Calculated properties

With HSE06-D3(BJ)//r²SCAN+rVV10, we obtain for the etch step *AsH + HF(g) → F (on 1 In) + *AsH-H (HF splitting its H-F bond; once the site has reacted with 1 HF) on clean InAs(110) (A_cell = 1.57 nm²) (remark: not checked against measurements; other bonds change too) an energy of the same dissociation (from the separated reactants to its lowest product found, which may be bonded otherwise than in the equation) of -0.32 eV. With DFT-HSE06, we obtain for the point defect Hf_Si in β-silicon nitride (in the q = -2 charge state) (remark: its small supercell probably lowers the symmetry) a distance from Hf to N (the 2 nearest N) of 1.99 Å, a stretching force constant between Hf and N (the 2 nearest N) of 17.1 eV/Å², a distance from Hf to N (the 3rd nearest N) of 2.03 Å, a stretching force constant between Hf and N (the 3rd nearest N) of 16.6 eV/Å², a distance from Hf to N (the 4th nearest N) of 2.09 Å and a stretching force constant between Hf and N (the 4th nearest N) of 11.0 eV/Å². Calculations on the band of the rock of CH3 bonded to N (mixed with the antisymmetric deformation of CH3 bonded to N; Si-N stretch of N bonded to two C and Si; the highest in wavenumber of 4 such; one mode per cell) at the reacting site after the step O-H* + SiMe2(NMe2)2 → O-SiMe(NMe2)2* + CH4 on α-cristobalite SiO2(101) with 4.9 single silanols per nm² (1.6 nm² cell) with rev-vdW-DF2 (remark: such values missed their lab check in r2SCAN+rVV10; the product may have lower forms) yield a harmonic wavenumber of 1286 cm-1. Calculations on SiF2I2 adsorbed on Co/Si-terminated CoSi2(110) with optB88-vdW//rev-vdW-DF2 (remark: the same calculation in rev-vdW-DF2 missed its lab check on binding energies) yield a harmonic free energy of adsorption at 10 Pa (200 °C) of 0.42 eV, a harmonic free energy of adsorption at 10 Pa (300 °C) of 0.68 eV and a harmonic free energy of adsorption at 10 Pa (400 °C) of 0.93 eV.